Simulation summary

Formula, Space group, Case, Method, Remark, Computed band gap [eV]
BaLaAu4, -, "(11-20) film, about 7 Å thick (on the ordered crystal's own axes), with Cu for the outermost Au", hybrid DFT (HSE06), -, 0.0
K3BAs2(110), "C2/c, monoclinic", 12.6 Å thick film, hybrid DFT (HSE06), -, 1.7
Ag2CuAl4(010), "Imm2, orthorhombic", 7.7 Å thick film, hybrid DFT (HSE06), -, 0.0
TaNb3Ir8, "P1, triclinic", -, DFT-PBEsol, -, 0.0
RhPt5, P4/mmm, "(110) surface, 3.9 Å film", hybrid DFT (HSE06), -, 0.0
In4AlP2Sb3, Cm, -, HISS, -, 0.9
Cs3KAu2P2, "Pm, monoclinic", -, hybrid DFT (HSE06), -, 1.4
Mg2Zn3STe4, R3m, "(11-20) surface, 4.3 Å film", MS0, -, 3.0
RbLiMoO4, "P63, hexagonal", -, DD-r2SCANH, -, 8.6
SrO2(010), "Immm, orthorhombic", 10.9 Å thick film, HISS, -, 4.0
LaYTe2O2, "Aea2, orthorhombic", -, HSEsol, -, 0.0
LaAu, "Pnma, orthorhombic", -, hybrid DFT (HSE06), -, 0.0
NbRh2Al, -, "(110)-oriented slab, ca. 8 Å thick, outermost aluminum exchanged for tin", BEEF-vdW, -, 0.0
MoB, -, "(100) film, about 8 Å thick, with Fe for the outermost Mo", DFT-PBEsol, -, 0.0
Ca6Ir6Al2Ga, "Immm, orthorhombic", -, vdW-DF-C09, -, 0.0
AgCu8(0001), "R-3, rhombohedral", 18.8 Å thick film, SOGGA, -, 0.0
Ta4W5(101), "I4/mmm, tetragonal", 9.1 Å thick film, hybrid DFT (HSE06), -, 0.0
Cs2NiBr5(100), "I4mm, tetragonal", 18.8 Å thick film, hybrid DFT (HSE06), -, 1.0
Ga5As4Sb(100), "I-4m2, tetragonal", 8.1 Å thick film, HISS, -, 1.6
Ti3WRu2, -, "(110)-oriented slab, ca. 9 Å thick, outermost ruthenium exchanged for platinum", hybrid DFT (HSE06), -, 0.0
TaAuAl, P4/nmm, "(001) surface, 8.7 Å film", HSE12s, -, 0.0
hexagonal Laves phase MgIr2(10-10), -, 8.9 Å thick film, hybrid DFT (HSE06), -, 0.0
FeCo4PdPt5Cu, Pm, -, HISS, doubtful: the cell isn't fully relaxed, 0.0
BaTaSbO6, "P312, trigonal", -, DFT (LDA), -, 2.8